Calculations on orthorhombic B2MgN4Na2Zn (C222) with r2SCAN (remark: doubtful: the cell and its end members may not have kept one structure) yield an energy of mixing from NaMgBN2 and NaZnBN2 in the I-4m2 structure of 0.576 meV/atom.